Computed values

Q: What does GGA-PBEsol give for an C atom in an interstitial site of the asymmetric 64° (8 -9 1 12)/(3 2 -5 -18) GB in hcp Ru (106 sites prescreened with a machine-learned potential, this one at rank 44 from the most stable, 0.8 solute atoms per square nanometre) (remark: not checked against measurements)?
A: The ΔE_seg (reference: solute at its most stable site in bulk Ru, negative = favourable) is -0.74 eV.